Simulation summary

clean Mo(110), surface Mo atom (bonded to 10 Mo, and to Ti of the adsorbate; 0.1 Å below the adsorbate-free surface's top heavy atom) beside intact adsorbed TiF4, coverage 0.89 per nm²; RPBE ΔSCF on r2SCAN+rVV10 geometries (remark: its lab check passed, but had no case like this); E_B(Mo 3d5/2) (E_F = 0, calibrated to one experimental line): 227.43 eV; binding energy offset of the molybdenum 3d5/2 photoemission peak from the substrate's own peak: -0.47 eV